Computed values

GaRh2Mn in Fm-3m by WC => total magnetic moment per atom 1.0 Bohr magnetons per atom
CrRbSe2 in R-3m by r2SCAN+rVV10 => total magnetic moment per atom 0.8 Bohr magnetons per atom
NiCoFe3Mn in P4mm by r2SCAN => total magnetic moment per atom 2.2 Bohr magnetons per atom
LiFeAl2O6 in C2/m by HISS (remark: not the ground state) => total magnetic moment per atom 0.3 Bohr magnetons per atom
Ni5Mn in Cmmm, (100) surface plane, 3.5 Å thin film by vdW-DF2 => total magnetic moment per atom 1.2 Bohr magnetons per atom
PdNiF6 in R-3, (11-20) surface, 12.3 Å film by HISS => total magnetic moment per atom 0.2 Bohr magnetons per atom
CoAu2Zn5, (100) film, about 8 Å thick (on the ordered crystal's own axes), with Ag for the outermost Au by PBEsol => total magnetic moment per atom 0.0 Bohr magnetons per atom
FeTa5 in P4/mmm, (101) surface plane, 9.1 Å thin film by PBEsol => total magnetic moment per atom 0.0 Bohr magnetons per atom
CoCd3O4 in Pm-3m by PBEsol (remark: not the ground state) => total magnetic moment per atom 0.4 Bohr magnetons per atom
GdP5 in P2_1/m, (001) surface plane, 10.4 Å thin film by r2SCAN (remark: doubtful: the cell's symmetry or starting geometry may have kept it from a lower structure) => total magnetic moment per atom 1.2 Bohr magnetons per atom
Pt3Fe2 in Fdd2, (100) surface plane, 4.6 Å thin film by LDA => total magnetic moment per atom 1.5 Bohr magnetons per atom
AlFeCu2O4 in P-3m1, (10-10) surface plane, 7.3 Å thin film by HSE06 => total magnetic moment per atom 0.6 Bohr magnetons per atom
Cu2Co2YMg in Imm2 by PBEsol => total magnetic moment per atom 0.3 Bohr magnetons per atom
FeCuSr2O3S in P4/nmm, (100) surface plane, 7.7 Å thin film by HSE06 (remark: doubtful: a reported test of magnetic order or of stability may not show what is said of it) => total magnetic moment per atom 0.6 Bohr magnetons per atom
GdAu2In in Fm-3m, (110) surface, 7.3 Å film by HSE06 => total magnetic moment per atom 1.8 Bohr magnetons per atom
TiZrAs, (100) slab, roughly 8 Å in thickness, outermost Ti sites occupied by Sc by r2SCAN => total magnetic moment per atom 0.3 Bohr magnetons per atom
Ni2Pt5Co2Fe in P2/m, (110) surface plane, 4.6 Å thin film by HSE06 => total magnetic moment per atom 1.2 Bohr magnetons per atom
FeTaB in P-62m, (10-10) surface plane, 15.3 Å thin film by PBEsol => total magnetic moment per atom 0.0 Bohr magnetons per atom
TaSn2VSe8 in P2/m by v2-sregTM => total magnetic moment per atom 0.1 Bohr magnetons per atom
Co3B in Pnma, (100) surface plane, 12.7 Å thin film by r2SCAN+rVV10 => total magnetic moment per atom 1.1 Bohr magnetons per atom
Nd2LiO3H in Immm by PBEsol+SOC => total magnetic moment per atom 0.8 Bohr magnetons per atom
Ti3FeMnO8 in Cm by HSE06 (remark: not the ground state) => total magnetic moment per atom 0.7 Bohr magnetons per atom
IrCs4S2O2 in P-1 by LDA (remark: doubtful: the smearing may have much effect on the result) => total magnetic moment per atom 0.1 Bohr magnetons per atom
VAgBaTe3 in P2_1/m, (001) surface plane, 9.5 Å thin film by HISS => total magnetic moment per atom 0.3 Bohr magnetons per atom
Ir5VNb2 in Amm2 by PBEsol+SOC => total magnetic moment per atom 0.1 Bohr magnetons per atom
Co2FeNb3Ti6 in Cmmm by r2SCAN => total magnetic moment per atom 0.2 Bohr magnetons per atom
CuSiO3 in Pmma by HSE06+D3(BJ) (remark: not the ground state) => total magnetic moment per atom 0.2 Bohr magnetons per atom
InPdU in P-62m, (10-10) surface plane, 6.2 Å thin film by r2SCAN+SOC => total magnetic moment per atom 1.0 Bohr magnetons per atom
RuCoEuSi2 in I-4m2 by r2SCAN => total magnetic moment per atom 1.4 Bohr magnetons per atom
FeCo2 in C2/m by PBEsol => total magnetic moment per atom 2.0 Bohr magnetons per atom
Cs2KNiF6 in Fm-3m, (110) surface, 9.4 Å film by r2SCAN => total magnetic moment per atom 0.1 Bohr magnetons per atom
Ru5Cr in Cm, (010) surface plane, 6.7 Å thin film by PBEsol (remark: doubtful) => total magnetic moment per atom 0.1 Bohr magnetons per atom